Simulation summary

Crystal & Space group & Case & Functional & Density of electronic states g(E) within roughly 0.4 eV on either side of the Fermi level [states/eV per atom] \\
\hline
Ta3RhCo8 & P2/m & Nb substituting for Ta (next to 10 Co and 2 Rh), 1 in 6 & r2SCAN meta-GGA & 0.804 \\